Calculated properties

Compound & Case & Theory & Remark & Excess specific resistance relative to the clean boundary [fΩ m²] & Resistance–area product (RA) [fΩ m²] & Average probability of electron reflection [%] & Landauer conductance divided by cross-sectional area [×10¹⁵ S/m²] \\
\hline
Cl at the Σ3 symmetric tilt GB (coherent twin, plane (112), axis [11̄0]) in bcc W & substitutional at W site, 2.71 solute atoms/nm² & PBEsol + SOC + Landauer transport & the same calculation in r2SCAN missed its lab check on pure metals' clean boundaries; may not be converged & 0.48 & 1.67 & 56.6 & 0.3384 \\
bcc Mo Σ7(321)[1̄11] symmetric tilt GB with Zn solute & substitutional at Mo site, 1.08 solute atoms/nm² & LAK + Landauer transport & the same calculation in r2SCAN missed its lab check on pure metals' clean boundaries; may not be converged & 0.105 & 0.907 & 51.0 & 0.5620 \\
N impurity at the (111) Σ7 twist grain boundary in fcc Cu & interstitial impurity, 2.58 impurity atoms per nm² & PBEsol + Landauer transport & the same calculation in r2SCAN missed its lab check on pure metals' clean boundaries; may not be converged & 0.411 & 0.517 & 36.6 & 0.7067 \\
fcc Ir Σ3(111)[11̄0] symmetric tilt GB (coherent twin) with Ta solute & substitutional at Ir site, 3.12 solute atoms/nm² & PBEsol + SOC + Landauer transport & the same calculation in r2SCAN missed its lab check on pure metals' clean boundaries; may not be converged & 0.205 & 0.342 & 38.3 & 1.118 \\